Computed values

chalcopyrite copper thiogallate, Be_Cu defect, 1 of 8 replaced by GGA-PBEsol → substitution energy 0.37 eV
nickel bismuth fluoride (NiBiF5) (space group C2/c), Pb_Bi defect, 1 of 4 replaced by r²SCAN (remark: not the ground state) → substitution energy 1.11 eV